{"compound": "Nd-doped wurtzite GaN with Nd on 33.3% of cation sites", "system": "cell and ions relaxed to zero stress, single Ga32Nd16N48 SQS cell", "method": "HSE", "remark": "not checked against measurements", "k_t^2 [%]": 4.8}
{"compound": "wurtzite GaN with Be on 4.17% of the cation sites and Si on 4.17% of the cation sites", "system": "stress-free, one quasi-random Ga44Be2Si2N48 cell", "method": "GGA-PBEsol", "remark": "not checked against measurements", "k_t^2 [%]": 1.3}
{"compound": "Cd-doped wurtzite ZnO with Cd on 8.33% of cation sites", "system": "(0001) growth plane, -3% biaxial strain, disorder represented by a single quasi-random Zn44Cd4O48 supercell", "method": "r2SCAN+rVV10", "remark": "not checked against measurements", "k_t^2 [%]": 4.4}
{"compound": "wurtzite ZnO with 25% Na and 25% B on the cation sublattice", "system": "cell and ions relaxed to zero stress, single Zn24Na12B12O48 SQS cell", "method": "r2SCAN+rVV10", "remark": "not checked against measurements", "k_t^2 [%]": 12.4}